detailed balance with unit sticking on rev-vdW-DF2 gives Al(Me-amd)I2 adsorbed on Al-terminated Ni2Al3(10-11) (Me-amd: N,N'-dimethylacetamidinate) (remark: this method missed its lab check on binding energies; an adsorbate has partly split; some starts fell apart, so it may be short-lived) a log10 of the rate constant for desorption in s⁻¹ at 200 °C of -7.9, a log10 of the rate constant for desorption in s⁻¹ at 300 °C of -2.8 and a log10 of the rate constant for desorption in s⁻¹ at 400 °C of 0.7.
detailed balance with unit sticking on r2SCAN+rVV10//rev-vdW-DF2 gives Al(N(CH3)2)I2 adsorbed on Al/Cu-terminated η2-CuAl(001) (axes b < c < a) (remark: the same calculation in rev-vdW-DF2 missed its lab check on binding energies) a log10 of the rate constant for desorption in s⁻¹ at 200 °C of -12.1, a log10 of the rate constant for desorption in s⁻¹ at 300 °C of -6.8 and a log10 of the rate constant for desorption in s⁻¹ at 400 °C of -3.0.
detailed balance with unit sticking on r2SCAN+rVV10//rev-vdW-DF2 gives AlH2(Me-amd) adsorbed on Al-terminated RuAl(100) (Me-amd: N,N'-dimethylacetamidinate) (remark: the same calculation in rev-vdW-DF2 missed its lab check on binding energies) a log10 of the rate constant for desorption in s⁻¹ at 400 °C of -0.1.
detailed balance with unit sticking on r2SCAN+rVV10//rev-vdW-DF2 gives Al(CH3CH(CH2)CH3)2(iPr-amd) adsorbed on Al-terminated NiAl(100) (iPr-amd: N,N'-diisopropylacetamidinate) (remark: the same calculation in rev-vdW-DF2 missed its lab check on binding energies) a log10 of the rate constant for desorption in s⁻¹ at 200 °C of -1.6, a log10 of the rate constant for desorption in s⁻¹ at 300 °C of 2.6 and a log10 of the rate constant for desorption in s⁻¹ at 400 °C of 5.5.